- BiCs₂F₅O (space group I4mm): SevenNet-0 (machine-learned potential) average volume per atom 24 A^3/atom
- AlIr₃Pb₂ (space group P4/mmm), cell parameters taken from Ir₃Ga₂Al: DFT-PBEsol calculated electronic band gap 0.0 eV
- Cs₂F₆PbZn (space group Fm3̄m): DFT-r2SCAN lowest Γ-point phonon frequency excluding acoustic modes (imaginary reported as negative) 72.11 cm^-1, ε∞ (isotropic average) 2.732, mean long-wavelength refractive index 1.653, optical birefringence (extraordinary minus ordinary) 0.000
- Pb5Si3 (space group Pm): DFT-HSE06 formation energy 0.4 eV atom⁻¹
- Mg3Cd2ZnS6 (space group P3m1): DFT-r2SCAN (remark: without LO-TO splitting) highest-frequency Γ mode without LO–TO splitting 397 cm^-1
- Mg2HgZnS4 (space group R3m): vdW-DF2 formation energy -1.3 eV atom⁻¹
- Hg4SSe2Te (space group Amm2): DFT-PBEsol (remark: without LO-TO splitting) highest-frequency Γ mode without LO–TO splitting 233 cm^-1
- Ca2AsPS6 (space group R3): rVV10 average volume per atom 24 A^3/atom
- Sn2F3I (space group Cmcm): PBEsol+D3 (remark: doubtful: it includes the strain energy of another functional's geometry) formation energy -1.9 eV atom⁻¹
- magnesium orthogermanate (Mg₂GeO₄) (space group Fddd): sX-LDA (remark: doubtful: it includes the strain energy of another functional's geometry) energy per atom referenced to the Fd3̄m structure 177.3 meV atom⁻¹
- Al2InGa2As5 (space group Cm), +2.4% biaxial strain in the (010) plane: PET-OMAD-S+D3(BJ) (machine-learned potential) energy relative to the unstrained structure 10.85 meV atom⁻¹, average in-plane stress (σxx + σyy)/2 (tensile > 0) 3.075 GPa
- Ag₃NbSe₄ (space group P4̄3m): DFT-r2SCAN average volume per atom 30 A^3/atom